crystal  symmetry  functional  magnetic moment per atom [μ_B/atom]
LaAgSn₂(P₂S₆)₂  No. 1  r2SCAN meta-GGA  0.00
Ba₂CuTeO₆  No. 139  r2SCAN+U  0.00
Li₃OF  No. 167  r2SCAN meta-GGA  0.00
Cs₃Cu₅O₄  No. 12  r2SCAN+U  0.00
Hf₂ZrC₃  No. 164  r2SCAN meta-GGA  0.00
TaW  No. 221  r2SCAN meta-GGA  0.00
TiPdSi  No. 62  r2SCAN meta-GGA  0.00
SrSbO₃  No. 14  r2SCAN meta-GGA  0.00
LiHf2S4  Fd-3m  r2SCAN meta-GGA  0.00
CaZnSi₇P₂  No. 11  HSE06 hybrid DFT  0.00
Rb₂BiNbO₆  No. 225  HSE06 hybrid DFT  0.00
Zn₅SeS₄  No. 119  r2SCAN meta-GGA  0.00
HfZrAsTe  No. 160  r2SCAN+rVV10  0.00
CuScTe₂  No. 156  r2SCAN meta-GGA  0.00
YVGe₃  No. 194  r2SCAN meta-GGA  0.00
K₂FeO₃  No. 60  r2SCAN+U  0.00
Hg₃Ta₄O₁₂  No. 146  r2SCAN meta-GGA  0.00
Lu₂O₂(O₂)  No. 164  r2SCAN meta-GGA  0.00
AlSi3C3N  Pmn21  HSE06 hybrid DFT  0.00
CuAsTeSe  No. 11  r2SCAN meta-GGA  0.00
Ga₃AlN₄  No. 8  HSE06 hybrid DFT  0.00
Cu2HfO3  P63cm  r2SCAN+U  0.00
Ba3Al3N5  P213  r2SCAN meta-GGA  0.00
W4NiOs5  Amm2  r2SCAN meta-GGA  0.00